Simulation summary

Within r2SCAN, of the electrons alone, at long wavelengths, LiCa4B3N6 (Im-3m) is found to have a n of 2.024 and an optical birefringence of 0.000.
LaAgBi2 (P4/nmm) was studied in DFT (r2SCAN), where its calculated bandgap equals 0.00 eV.
Within DFT (r2SCAN), La2RhPtP2 (P-6m2) is found to have a volume per atom of 21.1 Å^3/atom.
Bi2ZnPdO6 (P2_1/c) was studied in DFT (r2SCAN), where its net magnetization equals 0.00 Bohr magnetons per atom.
WO2Br2 (Cc) was studied in r2SCAN+rVV10 (remark: without LO-TO splitting), where its highest Γ-point phonon frequency equals 962 cm^-1.
Within DFT (r2SCAN), Ba2ZrSi2O8 (P4bm) is found to have an enthalpy of formation of -3.33 eV per atom.
YGeSbO6 (R3) was studied in a calculation of effective masses (r2SCAN on HSE06's structure, without spin-orbit coupling), where its mh* along the lightest direction equals 3.87 m₀, its VB1–VB2 splitting at the VBM equals 0.43 eV, its minimum energy separation to the next conduction band for states near the CBM equals 2.28 eV and its minimum splitting between the top two valence bands near the VBM equals 0.14 eV.
Within DFT (r2SCAN), TiRuTe (F-43m) is found to have a mass density of 8.08 g/cm^3, an energy relative to competing phases of 41 meV per atom and an atomisation energy per atom of 5.10 eV per atom.
Within GW (G0W0@r2SCAN), NaVWO6 (Cm) (start: r²SCAN) is found to have a calculated bandgap of 5.13 eV.
Sn3Se2Br2 (P2_1/m) was studied in r2SCAN+rVV10, where its mass density equals 5.40 g/cm^3 and its atomisation energy per atom equals 3.28 eV per atom.
Within PBEsol with the coupling to phonons, Pt2ZrAl (P6_3/mmc) is found to have a Sommerfeld coefficient of 8.28 mJ/(mol K²).
Within DFT (r2SCAN), ordered Ba0.75Sr0.25Sn0.75Si0.25 (C2/m) is found to have an enthalpy of formation of -0.74 eV per atom.
Cd3Ti4S8Cl6 (C2/m) was studied in hybrid DFT (HSE06), where its calculated direct band gap equals 1.50 eV.
Within hybrid DFT (HSE06), BaAg2O4 (I41/a) is found to have a calculated bandgap of 2.55 eV.
Within DFT (r2SCAN), ZnWO4 (P2/c) is found to have a hole effective mass in the heaviest direction of 3.82 m₀, a VB1–VB2 splitting at the VBM of 0.34 eV, a minimum energy separation to the next conduction band for states near the CBM of 0.65 eV, a minimum splitting between the top two valence bands near the VBM of 0.04 eV, an average effective mass of the heavier carrier of 2.17 m₀ and a ratio of the larger to the smaller of the average electron and hole effective masses of 1.41.
Hf3Sb (I-4) was studied in DFT (r2SCAN), where its volume per atom equals 22.2 Å^3/atom.
Within hybrid DFT (HSE06), KSc(SO4)2 (P-3) is found to have a calculated bandgap of 6.77 eV.
NbOCl2 (C2) was studied in DFT (r2SCAN), where its calculated Kane energy EP of the lowest direct interband transition equals 0.00 eV.
Bi2MgTe4 (R-3m) was studied in DFT (r2SCAN), where its net magnetization equals 0.00 Bohr magnetons per atom.
Within r2SCAN+rVV10, In2TaIF6 (P-3) is found to have a calculated bandgap of 2.12 eV.
Within perturbation theory (r2SCAN), PtGeTe (Pca2_1) (temperature: 600, bands: hse06, carriers: holes, doping: 19) is found to have an ε∞ (AMSET input) of 25.1.
Within DFT (r2SCAN), Ca3Lu6Cu5Si5 (P-6m2) is found to have an enthalpy of formation of -0.51 eV per atom.
Within DFT (r2SCAN), Ca3CTe (Pm-3m) is found to have an enthalpy of formation of -0.70 eV per atom.
K2ZnBr4 (P21/m) was studied in evGW0, where its calculated bandgap equals 6.78 eV.
Within DFT (PBEsol), SrPd2In2 (P4/nmm) (wavelength: 633, thickness: 10) is found to have a lowest plasma energy ħω_p over all polarisations of 3.60 eV, a 633 nm reflectivity of 74 %, a LSPR quality factor −ε′/ε″ (λ = 633 nm) of 1.35, a color coordinate L* of 86, an a* (redness/greenness) of -2 and a yellowness (b*) of 20.
Au2HfIn (Fm-3m) was studied in DFT (r2SCAN), where its net magnetization equals 0.00 Bohr magnetons per atom.
NbOClF (C2) was studied in r2SCAN+rVV10 with independent particles and HSE06's gap, where its high-frequency dielectric constant ε∞ in the independent-particle approximation equals 4.60, its photovoltaic efficiency limit for an absorber thickness of 500 nm equals 11.3 % and its optical absorption coefficient α at 589 nm equals 2.31 per μm.
Within r2SCAN+rVV10, RbBaBiBr2 (P4/nmm) is found to have an enthalpy of formation of -1.78 eV per atom.
OsAsP (Pmn21) was studied in r2SCAN+rVV10, where its volume per atom equals 15.8 Å^3/atom.
Within HSE06 with spin-orbit coupling, Y2Sc2Ge2C (I4/mmm) is found to have an energy gap Eg from HSE06 with spin-orbit interaction of 0.00 eV and an E_inv (HSE06, negative for inverted bands) of -1.26 eV.
Within DFT (r2SCAN), LiNiSi2 (Fm-3m) is found to have a mass density of 4.25 g/cm^3, an atomisation energy per atom of 3.98 eV per atom and an electronic density of states at the Fermi level N(EF) of 0.385 per eV per atom.
Within DFT (r2SCAN), AgBiSCl2 (Cmcm) is found to have a net magnetization of 0.00 Bohr magnetons per atom.